Relaxed structures from a DFT study of the reaction Al(CH3)2Cl* → Al(CH3)2* + Cl* on Al/Ir-terminated IrAl(110) precovered with 2.9 CH2CHCH2 per nm²

They can include metastable forms and reference structures, such as a clean host or a free molecule. Learned potentials proposed many of the starting structures, and made any amorphous part.

A slab (Al32C9H15Ir32), relaxed in rev-vdW-DF2 with the first 32 atoms held:
88
Lattice="10.4141 0 0 -3.4714 9.8185 0 0 0 25" pbc="T T F"
Ir 0.868 1.227 6
Al 3.471 1.227 6
Ir 6.075 1.227 6
Al 8.678 1.227 6
Al 0 3.682 6
Ir 2.603 3.682 6
Al 5.207 3.682 6
Ir 7.81 3.682 6
Ir -0.868 6.136 6
Al 1.736 6.136 6
Ir 4.339 6.136 6
Al 6.943 6.136 6
Al -1.736 8.591 6
Ir 0.868 8.591 6
Al 3.471 8.591 6
Ir 6.075 8.591 6
Al 0 0 8.126
Ir 2.603 0 8.126
Al 5.207 0 8.126
Ir 7.81 0 8.126
Ir -0.868 2.455 8.126
Al 1.736 2.455 8.126
Ir 4.339 2.455 8.126
Al 6.943 2.455 8.126
Al -1.736 4.909 8.126
Ir 0.868 4.909 8.126
Al 3.471 4.909 8.126
Ir 6.075 4.909 8.126
Ir -2.603 7.364 8.126
Al 0 7.364 8.126
Ir 2.603 7.364 8.126
Al 5.207 7.364 8.126
Ir 0.874 1.229 10.194
Ir 6.076 1.219 10.241
Ir 2.645 3.645 10.219
Al -0.005 3.687 10.24
Ir 7.78 3.704 10.195
Ir 4.341 6.134 10.187
Ir -0.904 6.174 10.25
Ir 0.887 8.557 10.221
Ir 6.071 8.614 10.231
Al 3.471 1.22 10.28
Al 8.687 1.244 10.29
Al 5.207 3.674 10.285
Al 1.709 6.12 10.287
Al 6.948 6.15 10.295
Al -1.724 8.591 10.301
Al 3.476 8.592 10.275
Ir 2.618 0.019 12.277
Ir -0.835 2.497 12.279
Ir 0.837 4.853 12.263
Al 3.395 4.931 12.348
Al 5.246 7.315 12.326
Al 5.161 0.009 12.354
Al 0.01 0.059 12.416
Al 7.027 2.461 12.374
Ir 6.059 4.856 12.375
Al 8.669 4.902 12.438
Ir 2.684 7.366 12.361
Ir 7.786 7.392 12.434
Al 1.729 2.438 12.518
Ir 4.366 2.494 12.478
Ir 4.329 9.805 12.463
Al 0.111 7.352 12.774
C 4.442 3.624 14.48
C 5.515 4.662 14.466
C -1.856 6.88 14.539
C 2.975 7.764 14.47
C 3.284 9.21 14.463
C 4.755 2.237 14.617
C 7.442 7.765 14.575
C 4.584 9.764 14.647
H 5.894 0.037 14.682
C -0.451 7.3 14.749
H 3.44 3.949 14.792
H 8.336 5.828 14.768
H 5.79 2.011 14.902
H 5.165 5.599 14.92
H 3.805 7.176 14.894
H 6.492 7.357 14.929
H -2.779 8.791 14.912
H 8.144 0.969 15.019
H 6.409 4.322 15.011
H 2.056 7.532 15.019
H 5.364 9.099 15.019
H 4.014 1.574 15.07
H -0.376 8.293 15.217
H 0.13 6.557 15.313
